{"formula": "Al2CS", "sg": "P-4m2", "case": "at 3 GPa", "xc": "LDA", "calculated band gap [eV]": 0.31}
{"formula": "VSe2", "sg": "R-3m", "xc": "rVV10+SOC", "calculated band gap [eV]": 0.00}
{"formula": "ZrTiSnS6", "sg": "P3m1", "xc": "HLE17", "calculated min. direct gap [eV]": 0.678}
{"formula": "VPd2Pt", "sg": "P4/mmm", "xc": "revTPSS", "formation energy per atom [eV per atom]": -0.33}
{"formula": "V3Cu", "sg": "Pm-3n", "xc": "LDA", "remark": "doubtful: the smearing may have much effect on the result", "total magnetic moment per atom [Bohr magnetons per atom]": 0.00}
{"formula": "Cs2K3NaH4Br2", "sg": "Amm2", "xc": "HSE06", "remark": "doubtful: it includes the strain energy of another functional's geometry", "formation energy per atom [eV per atom]": -0.75}
{"formula": "Mg3ZnS2SeTe", "sg": "Pm", "xc": "r²SCAN", "formation energy per atom [eV per atom]": -1.30}
{"formula": "K3RbSr4Bi4", "sg": "I4mm", "xc": "MACE-MPA-0 (machine-learned potential)", "GH [GPa]": 5.56, "Hill-averaged Young's modulus [GPa]": 14.58, "frequency of the highest optical mode at Γ in the computed cell [cm-1]": 127.9, "ΔH_mix relative to RbSrBi (P4/nmm) and KSrBi (P4/nmm) [meV/atom]": 1.394, "Poisson's ratio (Voigt–Reuss–Hill average)": 0.312, "longitudinal wave speed cL in a polycrystal [km s⁻¹]": 2.189}
{"formula": "Hf2ZrTe3H6", "sg": "Cm", "xc": "r²SCAN", "hole effective mass (harmonic mean over directions) [mₑ]": 0.270, "GH [GPa]": 61.71, "Hill-averaged Young's modulus [GPa]": 151.6, "Poisson's ratio (Voigt–Reuss–Hill average)": 0.228, "longitudinal wave speed cL in a polycrystal [km s⁻¹]": 4.597}
{"formula": "Mg2CdZn2S5", "sg": "I-4m2", "xc": "r²SCAN", "hole effective mass (harmonic mean over directions) [mₑ]": 0.590}
{"formula": "TaMoSi", "sg": "P-62m", "xc": "HSE06", "B0 [GPa]": 252}
{"formula": "Ta2CoAl3", "sg": "R-3m", "xc": "PBEsol", "out-of-plane (c-axis) ρλ product [10⁻¹⁶ Ω m²]": 11.77, "Poisson's ratio (Voigt–Reuss–Hill average)": 0.235, "longitudinal wave speed cL in a polycrystal [km s⁻¹]": 5.961, "speed of sound (shear waves, polycrystal) [km s⁻¹]": 3.510, "Debye temperature ΘD from the average sound velocity [K]": 476.1}